the Al2O3 model cluster Al(OH)F(H2O)-OAl(OH)2(H2O) at the second transition state of its aluminum–oxygen bond scission by HCl in aqueous medium (3 further explicit waters, etchant at 1 mol/L, its parts already together, a path on which the metal first binds the new group; at this point: Al-O breaks) was studied in B3LYP-D4/C-PCM, where its magnitude of the imaginary frequency ν‡ equals 56 1/cm.